Simulation summary

When tetragonal Sr3Ge2 (space group P4/mbm) is calculated with r²SCAN (remark: the magnetic order is undecided), the maximum atomic magnetic moment μ_max is 0.05 Bohr magnetons, the magnetic polarization J is 0.02 T and the magnitude of the spin polarization at the Fermi level is 57 %.
Measurements on Y3Au3Sb4 (I-43d) find a density of 9.35 g/cm³ (directly measured density). We ran r²SCAN on Y3Au3Sb4 (space group I-43d) and found that its ρ_calc is 9.19 g/cm3, its energy relative to competing phases is -44 meV/atom and its cohesive energy E_c is 4.21 eV/atom.
When monoclinic double perovskite NbSmSr2O6 is calculated with r²SCAN, the rigidity modulus is 71 GPa and the elastic modulus (E) is 183 GPa.
When a neutral missing nitrogen atom (VN) in orthorhombic Hf4BaN6 (space group Cmmm) is calculated with r²SCAN, the M_tot(with vacancy) − M_tot(pristine) is 0.00 Bohr magnetons.
When the (010) face of orthorhombic BiAsO3 (space group Pna21) is calculated with r²SCAN, the ionisation energy is 6.18 eV.
When the (011) face of gadolinite (FeBe2Y2Si2O10) is calculated with r²SCAN, the ionisation energy is 4.17 eV.
When CoZr4(AsO4)6 (space group R-3) (gap: HSE06, wavelength: 589, thickness: 500) is calculated with r²SCAN+U, the computed Kane energy at the minimum direct band gap is 0.00 eV.
We ran r²SCAN+rVV10, averaged at 300 K on willemite-type zinc orthogermanate and found that its mean hole effective mass m_h* is 5.68 m₀.
We ran r²SCAN on the (0001) face of CdI2-type palladium ditelluride (slab: large) and found that its r²SCAN adsorption energy of O is 1.94 eV, its ΔE_ads(OOH) at the r²SCAN level is 4.36 eV and its r²SCAN adsorption energy difference ΔE_O − ΔE_OOH is -2.41 eV.
When cubic SrNaP (space group F-43m) is calculated with r²SCAN, the volume is 29.1 Å³ per atom.
We ran r²SCAN on tetragonal OsRe2Nb5 (space group I4/mmm) and found that its volume is 16.5 Å³ per atom.
As measured, LiYF4 (I41/a) has a density of 3.99 g/cm³ (tetragonal, single crystal, undoped). When tetragonal lithium yttrium tetrafluoride (space group I41/a) is calculated with r²SCAN, the ρ_calc is 4.00 g/cm3, the energy relative to competing phases is -10 meV/atom and the cohesive energy E_c is 5.59 eV/atom.
When trigonal W7In8Se15S7 (space group P-3) is calculated with r²SCAN, the heat of formation is -0.71 eV/atom.
We ran r²SCAN+rVV10 on In4Al5Sb9 (space group I-4m2) and found that its volume is 31.5 Å³ per atom.
We ran r²SCAN+rVV10 on the (111) surface of Mg2Sn3Se6S2 (space group P213) and found that its surface energy per unit area is 0.43 J/m².
When the (10-1) face of triclinic V2Cr2Tl3KCl10F2 (space group P1) is calculated with r²SCAN (remark: perhaps lowered by a distortion), the surface energy per unit area is 0.36 J/m².
We ran r²SCAN+rVV10 on monoclinic TlScO4H2 (space group Pm) and found that its magnetic moment is 0.00 Bohr magnetons per atom.
We ran r²SCAN+rVV10 on Sr2YS3 (space group I4/mmm) and found that its rigidity modulus is 43 GPa and its elastic modulus (E) is 107 GPa.
We ran HSE06 on monoclinic AlCuF4 (space group P21/c) and found that its computed minimum vertical gap between the valence and conduction bands is 3.91 eV.
We ran DD-r²SCANH with spin-orbit coupling on monoclinic PaAlCd2O6 (space group P21/c) and found that its DD-r2SCANH minimum direct gap minus fundamental gap is 0.45 eV.
We ran r²SCAN+rVV10 on the (100) surface of BeGa2Te4 (space group I-4) and found that its surface energy per unit area is 0.57 J/m².
We ran r²SCAN on tetragonal scandium orthotantalate (space group P-421m) and found that its computed E_gap is 3.67 eV.
When Mg2Hf2C (space group P-3m1) is calculated with r²SCAN, the ρ_calc is 7.26 g/cm3, the energy relative to competing phases is 12 meV/atom, the cohesive energy E_c is 5.24 eV/atom and the density of states at the Fermi level is 0.42 per eV per atom.
When the (111) face of A15 IrNb3 is calculated with r²SCAN, the surface energy per unit area is 2.86 J/m².
We ran r²SCAN on the (011) face of triclinic Zr15Hf4LuLiO39 (space group P1) (remark: may be polar) and found that its surface energy per unit area is 1.30 J/m².
We ran r²SCAN+rVV10 on Mg2SnI6 (space group P-31m) and found that its computed E_gap is 2.80 eV.
When the (011) face of monoclinic silver(I) tellurite (space group P21/c) is calculated with r²SCAN, the surface energy per unit area is 0.31 J/m².
When B10O9N4 (space group Amm2) is calculated with r²SCAN, the volume is 11.9 Å³ per atom.
When monoclinic ZnCdMg4Te2Se4 (space group P21) is calculated with r²SCAN+rVV10, the rigidity modulus is 17 GPa and the elastic modulus (E) is 46 GPa.
In the lab, InSb (F-43m) shows an ionisation energy of 4.77 eV. We ran r²SCAN+rVV10 on the (10-10) face of wurtzite indium monoantimonide and found that its ionisation energy is 4.73 eV.
When monoclinic silver metaantimonate (space group C2/m) (elements: metals) is calculated with r²SCAN, the lowest energy change on exchanging the positions of two dissimilar atoms is 4.42 eV.
We ran r²SCAN on tetragonal BeZnTe2 (space group P-4m2) and found that its bulk modulus is 54 GPa.